DFT results

harmonic transition-state theory on r2SCAN+rVV10//rev-vdW-DF2 run on reaction of Al(N(CH3)2)2* with TiF4* to form Al(N(CH3)2)2F* and TiF3* on Al-terminated Al3Ti(110) (remark: the same calculation in rev-vdW-DF2 missed its lab check on barriers; may include the slab's own magnetism) finished: log10 of the backward rate constant in s⁻¹ (300 °C, per site at unit coverages) = 10.1
harmonic transition-state theory on rev-vdW-DF2 run on Cl loss from SiCl3N(C(CH3)(NCH3))(CH3)* to give SiCl2N(C(CH3)(NCH3))(CH3)* + Cl* on the Co/Si-terminated (100) facet of CoSi (remark: this method missed its lab check on barriers; DFT didn't follow the whole path) finished: log10 of the backward rate constant in s⁻¹ (300 °C, per site at unit coverages) = -4.2, log10 of the reaction probability per collision from the gas (300 °C) = 0.0